| crystal | symmetry | functional | remark | result |
|---|---|---|---|---|
| a-Si0.7B0.3O1.85 gate dielectric on GaN | - | r2SCAN with hybrid band edges | a learned potential made the glass; this method failed a lab check: barrier for electrons | electron tunneling barrier 4.29 eV |
| Li3Sb(100)/Ca4Sb2O(001) junction | - | r2SCAN+rVV10 with HSE06 band edges | - | valence band offset (Li3Sb relative to Ca4Sb2O) 1.62 eV; conduction band offset (Li3Sb relative to Ca4Sb2O) 1.28 eV |
| SrAu2O4(112) with a TiO2(110) [P42/mnm] overlayer | - | r2SCAN+rVV10 | - | work per unit area to separate the interface into two free surfaces 1.54 J m-2; smallest cross-interface atomic separation 1.67 Å; interface dipole -0.808 eV |
| ThO2(110)/SrTiO3(110) junction | - | r2SCAN+rVV10 with HSE06 band edges | - | valence band offset (ThO2 relative to SrTiO3) 0.644 eV; conduction band offset (ThO2 relative to SrTiO3) 3.34 eV |
| MgCl2(0001) with a BaF2(111) overlayer | - | r2SCAN+rVV10 | - | work per unit area to separate the interface into two free surfaces 0.183 J m-2; smallest cross-interface atomic separation 3.06 Å; interface dipole 0.243 eV |
| SrIn2P2(0001) with a MgO(100) overlayer | - | r2SCAN+rVV10 | - | work per unit area to separate the interface into two free surfaces 0.566 J m-2; smallest cross-interface atomic separation 2.26 Å; interface dipole -1.51 eV |
| Zr6BeGe2 | P-62m | r²SCAN | - | ρ 6.57 g/cc; formation energy ΔEcp relative to the most competing phases 31 meV per atom; cohesive energy 5.62 eV per atom; Fermi-level density of states 1.14 per eV per atom |
| KTaO3(100)/SrS2(112) junction | - | r2SCAN+rVV10 with HSE06 band edges | - | valence band offset (KTaO3 relative to SrS2) -2.61 eV; conduction band offset (KTaO3 relative to SrS2) -1.55 eV |